{"formula": "Sc3Se4", "sg": "Cmmm", "xc": "r2SCAN", "Sc 3d electron count per atom (filled states)": 1.8, "Se 4p electron count per atom (filled states)": 4.7, "Se 4p-band center vs. EF (occupied states) [eV]": -4.05}
{"formula": "trigonal TlAl(SO4)2", "sg": "P-3m1, #164", "xc": "r2SCAN", "Tl 6s electron count per atom (filled states)": 2.0, "mean energy of the filled thallium 6s states measured from the valence band edge [eV]": -1.69, "Tl 6p electron count per atom (filled states)": 0.4, "mean energy of the filled thallium 6p states measured from the valence band edge [eV]": -3.44, "Al 3p electron count per atom (filled states)": 0.8, "mean energy of the filled aluminum 3p states measured from the valence band edge [eV]": -7.40}
{"formula": "triclinic K2Li2GeO4", "sg": "P-1, #2", "xc": "r2SCAN", "O 2p electron count per atom (filled states)": 5.2, "mean energy of the filled oxygen 2p states measured from the valence band edge [eV]": -1.43}
{"formula": "tetragonal NaAuO", "sg": "I4/mmm, #139", "xc": "r2SCAN", "Au 5d electron count per atom (filled states)": 9.5, "mean energy of the filled gold 5d states measured from the valence band edge [eV]": -3.14, "O 2p electron count per atom (filled states)": 5.1, "mean energy of the filled oxygen 2p states measured from the valence band edge [eV]": -3.50}
{"formula": "LuZrGe4", "sg": "Amm2", "xc": "r2SCAN", "Lu 5d electron count per atom (filled states)": 2.4, "Lu 5d-band center vs. EF (occupied states) [eV]": -2.98, "Lu 4f electron count per atom (filled states)": 14, "Lu 4f-band center vs. EF (occupied states) [eV]": -4.74, "Zr 4d electron count per atom (filled states)": 3.2, "Zr 4d-band center vs. EF (occupied states) [eV]": -2.44}
{"formula": "Au2Al2Sn", "sg": "I4/mmm", "xc": "r2SCAN", "Sn 5p electron count per atom (filled states)": 2.5, "Sn 5p-band center vs. EF (occupied states) [eV]": -2.95}
{"formula": "cubic CaLaZnSn", "sg": "F-43m, #216", "xc": "r2SCAN", "Sn 5s electron count per atom (filled states)": 1.5, "Sn 5s-band center vs. EF (occupied states) [eV]": -7.48, "Sn 5p electron count per atom (filled states)": 3.4, "Sn 5p-band center vs. EF (occupied states) [eV]": -2.02}
{"formula": "monoclinic C7H5ClN2O", "sg": "P21/c, #14", "xc": "r2SCAN+rVV10", "N 2p electron count per atom (filled states)": 3.9, "mean energy of the filled nitrogen 2p states measured from the valence band edge [eV]": -5.40, "Cl 3p electron count per atom (filled states)": 5.1, "mean energy of the filled chlorine 3p states measured from the valence band edge [eV]": -3.85}
{"formula": "U2Ni12P7", "sg": "P-6", "xc": "r2SCAN", "U 6d electron count per atom (filled states)": 3.1, "U 5f electron count per atom (filled states)": 3.0, "U 5f-band center vs. EF (occupied states) [eV]": -0.76, "Ni 3d electron count per atom (filled states)": 8.8, "Ni 3d-band center vs. EF (occupied states) [eV]": -2.44, "P 3p electron count per atom (filled states)": 3.7}
{"formula": "rhombohedral Bi2InTe4", "sg": "R-3m, #166", "xc": "r2SCAN+rVV10", "Bi 6s electron count per atom (filled states)": 2.0, "Bi 6s-band center vs. EF (occupied states) [eV]": -11.24, "Bi 6p electron count per atom (filled states)": 2.6, "In 5s electron count per atom (filled states)": 1.4, "In 5s-band center vs. EF (occupied states) [eV]": -4.80, "In 5p electron count per atom (filled states)": 1.6}
{"formula": "monoclinic C14H11CsO4", "sg": "C2/c, #15", "xc": "r2SCAN+rVV10", "Cs 5p electron count per atom (filled states)": 6.0, "mean energy of the filled cesium 5p states measured from the valence band edge [eV]": -5.73, "H 1s electron count per atom (filled states)": 0.7, "mean energy of the filled hydrogen 1s states measured from the valence band edge [eV]": -5.22, "C 2p electron count per atom (filled states)": 2.7, "mean energy of the filled carbon 2p states measured from the valence band edge [eV]": -4.08}
{"formula": "triclinic Ag2C2O5", "sg": "P1, #1", "xc": "r2SCAN", "Ag 4d electron count per atom (filled states)": 9.9, "mean energy of the filled silver 4d states measured from the valence band edge [eV]": -1.61, "C 2p electron count per atom (filled states)": 1.3, "mean energy of the filled carbon 2p states measured from the valence band edge [eV]": -6.89, "O 2p electron count per atom (filled states)": 4.5, "mean energy of the filled oxygen 2p states measured from the valence band edge [eV]": -4.39}
{"formula": "tetragonal K5Na(S2O6)2Cl2", "sg": "P4/mnc, #128", "xc": "r2SCAN", "O 2p electron count per atom (filled states)": 4.9, "mean energy of the filled oxygen 2p states measured from the valence band edge [eV]": -2.90}
{"formula": "SrYNi2In4", "sg": "Amm2", "xc": "r2SCAN", "Y 4d electron count per atom (filled states)": 2.0, "Y 4d-band center vs. EF (occupied states) [eV]": -2.16, "Ni 3d electron count per atom (filled states)": 9.0, "Ni 3d-band center vs. EF (occupied states) [eV]": -1.60, "In 5s electron count per atom (filled states)": 1.2, "In 5s-band center vs. EF (occupied states) [eV]": -5.79}
{"formula": "tetragonal Ba2SrCa9", "sg": "P4/mmm, #123", "xc": "r2SCAN", "Ba 5p electron count per atom (filled states)": 6.0, "Ba 5p-band center vs. EF (occupied states) [eV]": -14.35}
{"formula": "orthorhombic BaMgIn2Sn", "sg": "Imm2, #44", "xc": "r2SCAN", "Sn 5s electron count per atom (filled states)": 1.5, "Sn 5s-band center vs. EF (occupied states) [eV]": -7.74, "Sn 5p electron count per atom (filled states)": 3.4, "Sn 5p-band center vs. EF (occupied states) [eV]": -2.59}